DFT results

crystal & symmetry & case & method & result \\
\hline
monoclinic MgPb$_2$I$_6$ & C2/m, monoclinic & free-standing 2D crystal, 1 layer & r²SCAN+D3(BJ) & electron affinity χ 3.32 eV \\
orthorhombic ordered Cd$_{0.5}$Zn$_{0.5}$S$_{0.75}$Se$_{0.25}$ & Fmm2, orthorhombic & Cl substitutional on S (ClS) (site 2 of 2), 1 in 12 & r²SCAN & substitution energy 1.14 eV \\